First-principles data

With DFT (r2SCAN), we obtain for CrMn3 in Cm a ρ of 6.11 g/cm3, a cohesive energy of the solid of 3.13 eV atom⁻¹ and a density of states at the Fermi level of 0.56 per eV per atom. Calculations on ThTe2Br2 in C2/m with r²SCAN+rVV10 yield a ρ of 6.07 g/cm3, an E_compound − E_competing phases of 13 meV atom⁻¹ and a cohesive energy of the solid of 4.26 eV atom⁻¹. With DFT (r2SCAN), we obtain for As5Ba8H in C2, no. 5 a ρ of 4.96 g/cm3, an E_compound − E_competing phases of 14 meV atom⁻¹ and a cohesive energy of the solid of 3.62 eV atom⁻¹. With DFT (r2SCAN), we obtain for Pd5SeTl in P4/mmm, no. 123 a ρ of 11.38 g/cm3, an E_compound − E_competing phases of 3 meV atom⁻¹ and a density of states at the Fermi level of 0.45 per eV per atom. Calculations on TaCoNi2 in Amm2 with DFT (r2SCAN) yield a ρ of 12.49 g/cm3, an E_compound − E_competing phases of 12 meV atom⁻¹, a cohesive energy of the solid of 5.75 eV atom⁻¹ and a density of states at the Fermi level of 0.24 per eV per atom. Calculations on CsY2CuSe4 in Cmcm with DFT (r2SCAN) yield a ρ of 5.23 g/cm3, an E_compound − E_competing phases of 4 meV atom⁻¹ and a cohesive energy of the solid of 4.61 eV atom⁻¹. With DFT (r2SCAN), we obtain for Ni2PbSc2 in Cmmm, no. 65 a ρ of 7.68 g/cm3, an E_compound − E_competing phases of 10 meV atom⁻¹, a cohesive energy of the solid of 4.53 eV atom⁻¹ and a density of states at the Fermi level of 0.62 per eV per atom. Calculations on Al6FeGe2 in P-62m, no. 189 with DFT (r2SCAN) yield a ρ of 4.24 g/cm3, an E_compound − E_competing phases of 81 meV atom⁻¹, a cohesive energy of the solid of 3.80 eV atom⁻¹ and a density of states at the Fermi level of 0.18 per eV per atom. With DFT (r2SCAN), we obtain for Sc5GeS4 in I4/m a ρ of 3.85 g/cm3, an E_compound − E_competing phases of 5 meV atom⁻¹, a cohesive energy of the solid of 5.49 eV atom⁻¹ and a density of states at the Fermi level of 0.41 per eV per atom. Calculations on LaPtSb in F-43m with DFT (r2SCAN) yield a ρ of 9.46 g/cm3, an E_compound − E_competing phases of 43 meV atom⁻¹ and a cohesive energy of the solid of 5.35 eV atom⁻¹. With DFT (r2SCAN), we obtain for Ga3Nd3Pt8 in C2/m, no. 12 a ρ of 13.76 g/cm3, an E_compound − E_competing phases of 12 meV atom⁻¹ and a density of states at the Fermi level of 0.36 per eV per atom. Calculations on HgSeTe2Zn2 in Cmc2_1, no. 36 with r²SCAN+rVV10 yield a ρ of 6.53 g/cm3, an E_compound − E_competing phases of 47 meV atom⁻¹ and a cohesive energy of the solid of 2.41 eV atom⁻¹. Calculations on trimanganese carbide in Pnma, no. 62 with DFT (r2SCAN) yield a ρ of 6.84 g/cm3, an E_compound − E_competing phases of 98 meV atom⁻¹, a cohesive energy of the solid of 4.30 eV atom⁻¹ and a density of states at the Fermi level of 0.54 per eV per atom. When it is measured, the density is 7.53 g/cm³ (X-ray). With DFT (r2SCAN), we obtain for ferroelectric RDP (rubidium dihydrogen phosphate) a ρ of 2.85 g/cm3, an E_compound − E_competing phases of -17 meV atom⁻¹ and a cohesive energy of the solid of 4.48 eV atom⁻¹. Experiment gives RbH2PO4 (tetragonal, I-42d) a density of 2.8 g/cm³ (single crystal, 298 K). With r²SCAN+U+rVV10, we obtain for Br8Fe7O18Sb10 in P-1, no. 2 a ρ of 5.20 g/cm3 and an E_compound − E_competing phases of -9 meV atom⁻¹. Calculations on BaMg2O8P2 in P-3, no. 147 with DFT (r2SCAN) yield a ρ of 3.13 g/cm3, an E_compound − E_competing phases of 26 meV atom⁻¹ and a cohesive energy of the solid of 5.63 eV atom⁻¹.